TiSn3O8 [Immm] by harmonic phonons in HSE06 (as a correction to r²SCAN's) → average vibrational frequency calculated with the HSE06 hybrid functional 388 cm⁻¹, HSE06 zero-point energy 72.2 meV/atom, wavenumber of the softest cell-doubling phonon with the HSE06 hybrid functional (negative when imaginary) 85 cm⁻¹, HSE06 maximum phonon frequency ω<sub>max</sub> 796 cm⁻¹, HSE06 rms displacement of Ti along one axis at 0 K 0.0391 angstrom, HSE06-calculated mean force constant of the titanium sublattice 287 N/m
Ca2V3O8 [C2/m] by harmonic phonons in HSE06 (with PBEsol+U's Born charges) → average vibrational frequency calculated with the HSE06 hybrid functional 381 cm⁻¹, HSE06 zero-point energy 70.9 meV/atom, wavenumber of the softest cell-doubling phonon with the HSE06 hybrid functional (negative when imaginary) 71 cm⁻¹, HSE06 maximum phonon frequency ω<sub>max</sub> 799 cm⁻¹, HSE06 rms displacement of O along one axis at 0 K 0.0551 angstrom, HSE06-calculated mean force constant of the oxygen sublattice 220 N/m
B<sub>2</sub>CaO<sub>6</sub>Ti [R-3, no. 148] by harmonic phonons in HSE06 (as a correction to r²SCAN's) → average vibrational frequency calculated with the HSE06 hybrid functional 535 cm⁻¹, HSE06 zero-point energy 99.6 meV/atom, wavenumber of the softest cell-doubling phonon with the HSE06 hybrid functional (negative when imaginary) 92 cm⁻¹, maximum phonon frequency (HSE06) 1418 cm⁻¹
alpha-Ga<sub>4</sub>GeO<sub>8</sub> [C2/m, no. 12] by harmonic phonons in HSE06 (as a correction to r²SCAN's) → average vibrational frequency calculated with the HSE06 hybrid functional 407.9 cm⁻¹, HSE06 zero-point energy 75.9 meV/atom, wavenumber of the softest cell-doubling phonon with the HSE06 hybrid functional (negative when imaginary) 66 cm⁻¹, maximum phonon frequency (HSE06) 833 cm⁻¹